According to DFT (r2SCAN), the (001) surface plane of Al<sub>4</sub>RuMn<sub>3</sub> (Pmma) has a surface formation energy of 1.72 J m-2. At the r2SCAN+rVV10 level, a neutral Cd vacancy in Cd3Te2S (Imm2) shows a net moment change per monovacancy (ΔM<sub>vac</sub>) of 0.00 Bohr magnetons.